When HgSe (F-43m) is measured, the ionisation energy is 5.8 eV (photoelectric threshold). At the GAM level, a (001)-oriented mercury selenide surface (space group Pmmn, no. 59) (film 6.4 angstroms in thickness) shows an ionization energy of 4.68 eV.
According to GGA-PBEsol, a (110)-oriented KSe$_3$Tl surface (space group Cmc2$_1$, no. 36) (film 6.0 angstroms in thickness) has an ionization energy of 4.45 eV.
According to HSE, a (11$\bar{2}$0)-oriented LuO$_3$Y surface (space group R3c, no. 161) (film 5.7 angstroms in thickness) has an ionization energy of 6.48 eV.
At the r²SCAN level, a (110)-oriented Ge$_5$Te$_6$ surface (space group C2/m, no. 12) (film 11.6 angstroms in thickness) shows an ionization energy of 4.83 eV.
According to LDA, N substituting for O in a sheet of CdSn2O2Br2 (10% N) has an ionization energy of 6.03 eV.
At the mBEEF level, the (010) surface of AgInTiS3 (space group Cmcm) (15.1 Å film) shows an ionization energy of 4.54 eV.
At the HSE06+D3 level, a nanosheet of GeInTe$_3$ (space group R$\bar{3}$, no. 148) (layer count 1) shows an ionization energy of 5.69 eV.
According to GGA-PBEsol, a (11$\bar{2}$0)-oriented S$_3$TeZn$_4$ surface (space group R3m, no. 160) (film 9.8 angstroms in thickness) has an ionization energy of 5.31 eV.
According to r²SCAN, a (100)-oriented CdK$_2$SiTe$_4$ surface (space group I$\bar{4}$2m, no. 121) (film 4.2 angstroms in thickness) has an ionization energy of 5.35 eV.
According to GGA-PBEsol, a (11$\bar{2}$0)-oriented Cd$_3$MgSTe$_3$ surface (space group R3m, no. 160) (film 6.7 angstroms in thickness) has an ionization energy of 5.50 eV.
According to r²SCAN, the (010) surface of CsBC2F8 (space group P21/m) (7.5 Å film) has an ionization energy of 7.92 eV.
At the SCAN+rVV10 level, a (110)-oriented GeO$_8$SrV$_2$ surface (space group C2/m, no. 12) (film 9.2 angstroms in thickness) shows an ionization energy of 8.52 eV.
According to PBEsol+D3, a (100)-oriented Hg$_3$SeTe$_2$ surface (space group I$\bar{4}$m2, no. 119) (film 9.1 angstroms in thickness) has an ionization energy of 4.90 eV.
At the r2SCAN+SOC level, a nanosheet of Se$_3$V$_2$ shows an ionization energy of 5.15 eV.
At the r²SCAN level, a (100)-oriented BaIn$_2$Te$_4$ surface (space group P4/nbm, no. 125) (film 12.7 angstroms in thickness) shows an ionization energy of 5.68 eV.
At the LDA level, the (010) surface of Cd2ZnSeTe2 (space group Cm) (6.6 Å film) shows an ionization energy of 5.51 eV.